Simulation summary

Crystal & Case & Theory & Remark & Theoretical mean energy of the third-lowest majority-spin Mn d level in the gap (above the valence band edge) [eV] & Theoretical bottom of the third-lowest majority-spin Mn d level in the gap (above the valence band edge) [eV] & Theoretical top of the third-lowest majority-spin Mn d level in the gap (above the valence band edge) [eV] & Filling of the third-lowest majority-spin Mn d level in the gap [%] & Share on Mn of the third-lowest majority-spin Mn d level in the gap [%] \\
\hline
InGaZnO4 (space group R3m) doped with 1.4×10²¹ cm⁻³ Mn on 11.1% of the Zn sites & crystal with Ga and Zn in separate layers, periodic array of neutral dopants, at the undoped r2SCAN lattice, no spin-orbit coupling & TASK on r²SCAN geometries & not checked against measurements; the valence band edge is ill-defined & 1.53 & 1.50 & 1.55 & 100 & 69 \\